We ran r2SCAN+U+rVV10 on C6H18N2O10Te2V2 (space group P21/c) and found that its shear modulus μ is 14.6 GPa, its elastic modulus is 37.0 GPa, its Poisson's ratio is 0.27, its D_calc is 2.85 g/cm³, its bulk modulus of elasticity is 25.0 GPa and its universal elastic anisotropy (AU) is 1.2.

We ran r2SCAN+rVV10 on monoclinic Bi₄Sb₃Te (space group Pm) and found that its shear modulus μ is 14.4 GPa, its elastic modulus is 38.6 GPa, its Poisson's ratio is 0.34, its D_calc is 8.47 g/cm³, its bulk modulus of elasticity is 39.1 GPa and its universal elastic anisotropy (AU) is 6.5.